## 4H-SiC, Ti interstitial, 4H polytype, charge +2, spin 1, about C3v symmetry, nucleus: Si with 4 C at 1.88 Å, 3.95 Å from the atom with the most spin, mean of 3 alike
HSE06 results
site spin magnetisation (Voronoi-cell integration): 0.009 electrons
Ns↑ − Ns↓ in the atom's PAW sphere: -0.001 electrons
p contribution to the site's PAW-sphere spin magnetisation: -0.003 electrons
atomic d spin population ρd (PAW sphere): 0.005 electrons

## zircon-type HfSiO4, Al dopant on a Si site, charge 0, spin 1/2, about Cs symmetry, nucleus: Si with 4 O at 1.62 to 1.64 Å, 3.95 Å from the atom with the most spin
PBEsol on HSE06 geometries results
remark: a lower, rearranged state exists
site spin magnetisation (Voronoi-cell integration): 0.000 electrons

## hexagonal La2O3, La vacancy neighboring an O vacancy, charge -2, spin 1/2, on the O site with 4 La at a mean 2.39 Å, about Cs symmetry, nucleus: La with 6 O at 2.31 to 2.83 Å, with the most spin
HSE06 results
site spin magnetisation (Voronoi-cell integration): 0.217 electrons
Ns↑ − Ns↓ in the atom's PAW sphere: 0.006 electrons
p contribution to the site's PAW-sphere spin magnetisation: 0.006 electrons
atomic d spin population ρd (PAW sphere): 0.057 electrons
atomic f spin population ρf (PAW sphere): 0.005 electrons

## m-HfO2, Ta interstitial, charge -2, spin 1/2, about C1 symmetry, nucleus: Hf with 7 O at 2.04 to 2.28 Å, 3.5 Å from the atom with the most spin
r2SCAN on HSE06 geometries results
remark: this charge is never the stable one
site spin magnetisation (Voronoi-cell integration): 0.022 electrons

## diamond cubic Si (Fd-3m), Ge on Si's site next to interstitial C, charge +1, spin 1/2, about Cs symmetry, nucleus: Si with 4 Si at 2.29 to 2.36 Å, 3.39 Å from the atom with the most spin, mean of 2 alike
PBEsol on HSE06 geometries results
remark: sensitive to the k-mesh
site spin magnetisation (Voronoi-cell integration): 0.016 electrons

## alpha-quartz SiO2 (P3_221, No. 154), C interstitial, charge +1, spin 1/2, about C1 symmetry, nucleus: Si with 3 O at 1.58 to 1.59 Å and 1 C at 2.00 Å, 2.64 Å from the atom with the most spin
HSE06 results
remark: a lower, rearranged state exists
site spin magnetisation (Voronoi-cell integration): 0.096 electrons
Ns↑ − Ns↓ in the atom's PAW sphere: 0.018 electrons
p contribution to the site's PAW-sphere spin magnetisation: 0.039 electrons
atomic d spin population ρd (PAW sphere): 0.020 electrons

## Ga1 In1 O4 Zn1 (P2/m, No. 10), Mn dopant on a Ga site, Ga and Zn ordered in rows, charge 0, spin 2, about Cs symmetry, nucleus: Mn with 5 O at 1.90 to 1.97 Å, part of the defect and with the most spin
HSE06 results
site spin magnetisation (Voronoi-cell integration): 3.777 electrons
Ns↑ − Ns↓ in the atom's PAW sphere: 0.020 electrons
p contribution to the site's PAW-sphere spin magnetisation: 0.047 electrons
atomic d spin population ρd (PAW sphere): 3.671 electrons

## bixbyite In2O3 (Ia-3), Y on In's site, charge +1, spin 1/2, on the In site with 6 O at a mean 2.19 Å, about C2 symmetry, nucleus: Y with 6 O at 2.19 to 2.30 Å, part of the defect, 3.69 Å from the atom with the most spin
HSE06 results
site spin magnetisation (Voronoi-cell integration): 0.000 electrons

## β-Si3N4, Ti dopant on a Si site, charge -1, spin 1/2, about Cs symmetry, nucleus: Si with 4 N at 1.67 to 1.76 Å, 2.97 Å from the atom with the most spin
DD-PBE0 on HSE06 geometries results
site spin magnetisation (Voronoi-cell integration): 0.006 electrons

## m-ZrO2, Cu dopant on a Zr site, charge -2, spin 1/2, about C1 symmetry, nucleus: Cu with 4 O at 1.91 to 2.10 Å, part of the defect and with the most spin
r2SCAN on HSE06 geometries results
site spin magnetisation (Voronoi-cell integration): 0.665 electrons

## zinc-blende InP, P self-interstitial, charge 0, spin 1/2, about Cs symmetry, nucleus: P with 1 P at 2.13 Å and 3 In at 2.45 to 2.94 Å, part of the defect and with the most spin
HSE06 results
site spin magnetisation (Voronoi-cell integration): 0.559 electrons
Ns↑ − Ns↓ in the atom's PAW sphere: 0.007 electrons
p contribution to the site's PAW-sphere spin magnetisation: 0.287 electrons
atomic d spin population ρd (PAW sphere): 0.002 electrons

## wurtzite ZnO (P63mc), Cu on Zn's site next to a vacancy of Zn, charge +1, spin 2, about C1 symmetry, nucleus: Cu with 4 O at 1.82 to 1.94 Å, part of the defect and with the most spin
r2SCAN on HSE06 geometries results
remark: the ground state is unsure; sensitive to the k-mesh
site spin magnetisation (Voronoi-cell integration): 0.907 electrons

## c-BN, B vacancy neighboring a N vacancy, charge +2, spin 1, about C3v symmetry, nucleus: B with 4 N at 1.52 to 1.58 Å, 1.52 Å from the atom with the most spin, mean of 6 alike
HSE06 results
site spin magnetisation (Voronoi-cell integration): -0.002 electrons
Ns↑ − Ns↓ in the atom's PAW sphere: -0.003 electrons
p contribution to the site's PAW-sphere spin magnetisation: -0.007 electrons

## cubic Y2O3 (Ia-3), vacancy of O next to a vacancy of O, charge -1, spin 1/2, about C2 symmetry, nucleus: Y with 5 O at 2.28 to 2.31 Å, 3.96 Å from the atom with the most spin, mean of 2 alike
PBEsol on HSE06 geometries results
site spin magnetisation (Voronoi-cell integration): 0.106 electrons

## sinoite (Si2N2O), N vacancy neighboring a H interstitial, charge +1, spin 1/2, about C1 symmetry, nucleus: Si with 1 O at 1.60 Å and 2 N at 1.69 to 1.71 Å, with the most spin
PBEsol on HSE06 geometries results
remark: this charge is never the stable one
site spin magnetisation (Voronoi-cell integration): 0.237 electrons

## corundum (Al2O3), N dopant on an O site neighboring a N dopant on an O site, charge +1, spin 1/2, about C1 symmetry, nucleus: Al with 5 O at 1.84 to 1.99 Å and 1 N at 1.93 Å, 1.93 Å from the atom with the most spin
HSE06 results
site spin magnetisation (Voronoi-cell integration): 0.001 electrons
Ns↑ − Ns↓ in the atom's PAW sphere: -0.001 electrons
p contribution to the site's PAW-sphere spin magnetisation: -0.002 electrons
atomic d spin population ρd (PAW sphere): 0.001 electrons